[DFT-PBEsol] ZrNbSb (Fmmm): average volume per atom = 20.6 Å³/atom